First-principles data

Q: What does r2SCAN meta-GGA give for the Sc4CoCu3 (110) surface in P4/mmm, tetragonal (11.2 Å thin film) (remark: doubtful)?
A: The vacuum work function is 3.65 eV.

Task: estimate the mBEEF result for the RuIr5 (110) surface in P4/mmm, tetragonal (5.7 Å thin film).
Answer: vacuum work function 5.45 eV

Task: estimate the BEEF-vdW result for a slab model of the (100) surface of Co2Pd2Ni5 (~10 Å thick, indexed on the ordered crystal's axes).
Answer: vacuum work function 4.69 eV

Q: What does r2SCAN meta-GGA give for the Ag5Al3 (11-20) surface in R3m, rhombohedral (5.8 Å thin film)?
A: The vacuum work function is 4.11 eV.